Task: estimate the DFT (PBEsol) result for monoclinic Sr2YRuO6 (strontium yttrium ruthenate) (C2/m, #12).
Answer: calculated density 5.672 g/cm³, average distance from each atom to its closest neighbor 2.086 angstrom, lattice constant a 9.885 angstrom, unit-cell edge length b 5.737 angstrom, c 5.809 angstrom and lattice parameter β (conventional cell) 124.9 deg